Calculations on AlFeO4 (P21/c) (fixed RuAlO4 cell) with PBEsol+SOC yield a density of states within about 0.4 eV of the Fermi energy of 0.356 states/eV per atom, a highest spin magnetic moment among all atomic sites of 2.118 μB and a maximum magnitude of the site-projected orbital moment of 0.004 μB. Calculations on MoSi5Ge6 (P3m1) with DFT-PBEsol yield an E_form of 0.26 eV/atom. Calculations on Ag3Zn2Mg3 (P-62m) with SevenNet-0 (machine-learned potential) yield a G_Hill of 19.20 GPa, a modulus of elasticity (Hill average) of 52.02 GPa, a C11 of 92.33 GPa, a C12 of 51.28 GPa, a C13 of 50.03 GPa and a C33 of 63.21 GPa. Calculations on CuAuZr2 (I4/mmm) with PET-OMat-S (machine-learned potential) (remark: doubtful: it relaxed to a cell whose proportions differ from the given one's by over 8%; without LO-TO splitting) yield a top zone-centre optical mode of 198 cm⁻¹. Calculations on SrPdH4 (Immm) (+1.5% shear strain between [001] and [100]) with DFT-r2SCAN yield a min. optical phonon freq. at Γ (imag. as negative) of 106.7 cm⁻¹, an average high-frequency dielectric constant of 4.927 and a polarization-averaged long-wavelength refractive index of 2.220. With MACE-MPA-0 (machine-learned potential), we obtain for Be2SnPbPAs3 (P1) an E_form of -0.11 eV/atom. Calculations on Al5AgTi4 (P4/mmm) with LDA (VWN) yield a calculated band-gap energy of 0.00 eV. Calculations on Ba3CaMg2 (P4/mmm) with DFT-PBEsol yield a mean atomic volume of 42.9 Å³/atom. Calculations on Tl4H3F (I4/mmm) with r2SCAN+SOC yield a density of states within about 0.2 eV of the Fermi energy of 0.154 states/eV per atom. Calculations on ordered Ta0.25Nb0.75S2 (C2/m) with rVV10 (remark: without LO-TO splitting) yield a top zone-centre optical mode of 371 cm⁻¹. With PET-OMat-S (machine-learned potential), we obtain for CuRbC2 (P42/mmc) an E_form of 0.21 eV/atom. Calculations on C4Nb5Mo3 (Cm) with PET-MAD-S 1.6 (machine-learned potential) yield a mean atomic volume of 13.5 Å³/atom.